Calculated properties

HSE06 hybrid DFT gives ilmenite KSbO3 a computed smallest valence-to-conduction band separation at the same k-point of 4.84 eV.